formula  symmetry  functional  mean distance from O to its 2 nearest neighbours [Å]  mean distance from S to its 2 nearest neighbours [Å]
SrTa2S5O  Cm  r2SCAN meta-GGA  1.973  2.444